First-principles data

formula  space group  system  theory  calculated gap between filled and empty levels [eV]
K2Sn2O3  I213  Bi substituting for Sn, 1 in 8  DFT (LDA)  0.000
MoSnS4  P-6m2  Sb(Sn) center, 1 out of 4  r2SCAN+D3(BJ)  0.000